| Compound | Space group | Case | Method | Remark | Ionization potential [eV] |
|---|---|---|---|---|---|
| ordered AgI<sub>0.5</sub>Br<sub>0.5</sub>(100) slab | #129 | 8.6-Å-thick slab | PBEsol+D3(BJ) | - | 5.74 |
| MgHgZnS<sub>3</sub>(11-20) slab | #156 | 6.0-Å-thick slab | revPBE | - | 5.85 |
| Rb2O | R-3m | (10-11) surface, 14.6 Å film | PBE | - | 1.76 |
| 2H-CuScO<sub>2</sub>(11-20) slab | - | 8.0-Å-thick slab | PBE | - | 4.01 |
| InAl2PAs2 | I-4m2 | (100) surface, 6.1 Å film | PBEsol | - | 5.14 |
| MgHfN<sub>2</sub>(110) slab | #122 | 6.9-Å-thick slab | optB88-vdW | - | 3.77 |
| KMgBi | P4/nmm | (100) surface, 9.7 Å film | r2SCAN | - | 3.53 |
| ordered Sn<sub>0.5</sub>Ge<sub>0.5</sub>Se<sub>0.5</sub>Te<sub>0.5</sub> | #26 | 2D sheet, layer number N = 1 | HSE06@PBE | doubtful | 4.35 |
| TaVO<sub>5</sub>(010) slab | #11 | 9.3-Å-thick slab | vdW-DF-cx | - | 6.13 |
| ordered Sb<sub>2</sub>S<sub>1.5</sub>Se<sub>0.5</sub>Te | - | 2D sheet | PBEsol | doubtful | 5.18 |
| LaTaO<sub>4</sub>(100) slab | #119 | 4.0-Å-thick slab | HSE06@PBE | - | 7.75 |
| Ta<sub>2</sub>O<sub>5</sub>(010) slab | #59 | 13.0-Å-thick slab | PBE | - | 5.32 |
| matlockite-type BiOCl | - | 2D sheet, 2-layer | PBE+D3(BJ) | - | 7.47 |
| N-melilite (Y<sub>2</sub>Si<sub>3</sub>N<sub>4</sub>O<sub>3</sub>) | - | (100) surface, 11.4-Å-thick slab | PBE | - | 4.56 |
| SnZnSe2 | R3m | sheet, 2 layers | r2SCAN+D3(BJ) | doubtful | 4.49 |
| Ga2AlAs3 | Imm2 | (010) surface, 18.1 Å film | r2SCAN+D4 | - | 5.35 |